Computed values

Within PBEsol, a (10-10) film of ZnS (about 10 Å thick, with O for the outermost S) is found to have an ionization potential of 5.67 eV.

Within PBE, the (110) face of CsCl-type AlRu (6.3 Å film) is found to have a work function of 4.85 eV.

Within PET-OMAD-S (machine-learned potential), the (11-20) face of Al2InSrSb [#156] (6.8 Å film) is found to have a surface energy of 0.48 J/m².

Within r2SCAN, the neutral In vacancy (V_In) (next to 10 In and 2 Sn) in SnIn5 [#155] (under +2% of biaxial strain in the (0001) plane, 24-atom cell, Sn-rich) (remark: doubtful: it includes the strain energy of another functional's geometry) is found to have a formation energy of 0.29 eV.

Al5PtNi2CoRu [#38] was studied in PBE, where its volume equals 12.9 Å³ per atom.

The (010) face of WHfO4 [#65] (10.5 Å film) was studied in PBE, where its density of states within about 0.2 eV of the Fermi level equals 0.682 states/eV per atom.

VTiO4 [#113] was studied in WC, where its density of states within about 0.4 eV of the Fermi level equals 0.379 states/eV per atom, its spin polarisation near the Fermi level equals 87.15 % and its largest spin moment on one atom equals 0.913 μB.

The neutral Pb vacancy (V_Pb) in rock-salt PbS (32-atom cell, Pb-rich) was studied in PBE, where its formation energy equals 2.37 eV.

Within PBEsol, Mo substituting for Pd (Mo_Pd) in 1T-PdTe2 (under -1% of biaxial strain in the (0001) plane, 16.7% Mo) is found to have a density of states within about 0.4 eV of the Fermi level of 0.545 states/eV per atom.

Within PBE, the (010) face of NbTaCN [#8] (6.0 Å film) is found to have a mean distance to the nearest neighbour of 2.109 Å, a distance between the film's outermost nuclei of 4.279 Å and a shortest distance between two atoms of 2.019 Å.

Within PBE+D3(BJ), the neutral Al vacancy (V_Al) (site 1 of 3) in Al3BP4 [#8] (32-atom cell, from the pure elements) (remark: doubtful: it includes the strain energy of another functional's geometry) is found to have a formation energy of 3.28 eV.

The neutral N self-interstitial (N_i) in Ga2NAs [#115] (32-atom cell, from the pure elements) was studied in PET-OMat-S+D3(BJ) (machine-learned potential), where its formation energy equals 0.72 eV.